NO on CH$_{2}$CHCHCH$_{2}$-precovered Mo(110) (1.8 CH$_{2}$CHCHCH$_{2}$/nm²), slab area 1.12 × 10⁻¹⁴ cm² per cell by rev-vdW-DF2 (remark: the layer rearranges into a lower form than its reference) → shortest bond from adsorbate N to surface Mo 1.99 Å, shortest bond from adsorbate O to surface Mo 2.07 Å, N-O bond length within the adsorbate 1.47 Å